Simulation summary

With PET-OMat-S+D3(BJ) (machine-learned potential), we obtain for the Al_{P}× defect (site 4 of 6) in triclinic GaAl4BP6 in P1, #1 (24-atom cell, from the pure elements) an E_form of 4.0 eV.

Calculations on the V_{Sr}× defect (next to 4 Br and 2 Sb) in monoclinic Sr4SbBr5 in C2/m, #12 (30-atom cell, from the pure elements) with PBEsol+D3(BJ) (remark: doubtful: it includes the strain energy of another functional's geometry) yield an E_form of 4.5 eV.

With PBEsol, we obtain for a neutral Y vacancy (next to 4 Pd and 4 Zn) in Y3Pd2Zn in P-3m1 (36-atom cell, from the pure elements) an E_form of 1.9 eV.

Calculations on the Au_{Ag}× defect (site 1 of 2) in hexagonal PdAuAg6 intermetallic in P-6m2, #187 (24-atom cell, from the pure elements) with r2SCAN+SOC (remark: doubtful: it includes the strain energy of another functional's geometry) yield an E_form of -0.1 eV.

With SOGGA11, we obtain for the Ga_{i}× defect in monoclinic indium gallium telluride In7GaTe8 in C2, #5 (32-atom cell, from the pure elements) (remark: doubtful: it includes the strain energy of another functional's geometry) an E_form of 1.2 eV.

Calculations on the Pt_{Mo}× defect (site 4 of 5) in monoclinic WMo8Pt3 intermetallic in P2/m, #10 (24-atom cell, from the pure elements) with HSE06 (remark: doubtful: it includes the strain energy of another functional's geometry) yield an E_form of -0.9 eV.

With MACE-MPA-0 (machine-learned potential), we obtain for the Sc_{Al}× defect in tetragonal ScFeAl2 intermetallic in P4/mmm, #123 (32-atom cell, from the pure elements) an E_form of 0.9 eV.

Calculations on the V_{La}× defect in tetragonal lanthanum gallium antimonide La2GaSb4 in P-4m2, #115 (28-atom cell, from the pure elements) with r2SCAN yield an E_form of 3.7 eV.

With PET-OMAD-S (machine-learned potential), we obtain for the Ge_{i}× defect in orthorhombic GeSi8C in Imm2, #44 (50-atom cell, from the pure elements) an E_form of -0.2 eV.

Calculations on the V_{C}× defect (site 5 of 5) in trigonal NbSi4C5 in P3m1, #156 (70-atom cell, from the pure elements) with MS1 (remark: doubtful: it includes the strain energy of another functional's geometry) yield an E_form of 4.4 eV.

Calculations on the V_{In}× defect (site 1 of 5) in monoclinic In5AlAs3Sb3 in Pm, #6 (24-atom cell, from the pure elements) with HSE06 (remark: doubtful: it includes the strain energy of another functional's geometry) yield an E_form of 3.5 eV.

With PBEsol, we obtain for the Rh_{Ru}× defect (site 2 of 4) in tetragonal TaRu2RhAl2 intermetallic in P4mm, #99 (48-atom cell, from the pure elements) an E_form of -0.4 eV.

With r2SCAN, we obtain for the V_{C}× defect (next to 3 Hf, 2 Nb and 1 Ti) in monoclinic titanium hafnium niobium carbide TiHf2NbC4 in P2/m, #10 (32-atom cell, from the pure elements) an E_form of 1.3 eV.

With LDA, we obtain for the V_{Ag}× defect in rhombohedral AgCu2Al4 intermetallic in R-3m, #166 (28-atom cell, from the pure elements) (remark: doubtful: it includes the strain energy of another functional's geometry) an E_form of 1.2 eV.

Calculations on the Mg_{Sn}× defect in orthorhombic magnesium zinc tin oxide MgZnSnO4 in Imma, #74 (28-atom cell, from the pure elements) with r2SCAN (remark: doubtful) yield an E_form of 1.3 eV.

With GAM, we obtain for the V_{Sb}× defect (site 1 of 3) in orthorhombic InGa5As3Sb3 in Pmm2, #25 (24-atom cell, from the pure elements) an E_form of 1.7 eV.

With r2SCAN, we obtain for the Ga_{i}× defect in trigonal cobalt gallium germanide Co2GaGe2 in P-3m1, #164 (30-atom cell, from the pure elements) an E_form of 2.6 eV.

Calculations on a neutral Hf interstitial in Hf4BC3 in Pm-3m (32-atom cell, from the pure elements) with PBEsol yield an E_form of 8.6 eV.

Calculations on a neutral Sn interstitial in ScCuSnS3 in P21/m (36-atom cell, from the pure elements) with PBEsol (remark: doubtful: the cell, or its vacuum, may be too small for this result) yield an E_form of 2.5 eV.

With WC, we obtain for the V_{Tl}× defect in tetragonal Tl2ZnSiTe4 in I-42m, #121 (32-atom cell, from the pure elements) (remark: doubtful: it includes the strain energy of another functional's geometry) an E_form of 1.2 eV.

Calculations on the V_{Sr}× defect in trigonal strontium aluminum silicide SrAlSi2 in P-3m1, #164 (32-atom cell, from the pure elements) with HSE06 (remark: doubtful: it includes the strain energy of another functional's geometry) yield an E_form of 3.2 eV.

With MS0, we obtain for a neutral In-on-Sb antisite (next to 6 In and 2 Sb) in In6AsSb5 in Amm2 (24-atom cell, from the pure elements) (remark: doubtful: it includes the strain energy of another functional's geometry) an E_form of 0.1 eV.

Calculations on the V_{Y}× defect (site 3 of 3) in monoclinic yttrium selenide Y2Se3 in C2/m, #12 (30-atom cell, Y-rich) with PBEsol yield an E_form of 7.4 eV.

Calculations on the V_{Mg}× defect (14-fold site) in tetragonal Sr4Mg3Al intermetallic in P4/mmm, #123 (32-atom cell, from the pure elements) with BEEF-vdW (remark: doubtful: it includes the strain energy of another functional's geometry) yield an E_form of 0.6 eV.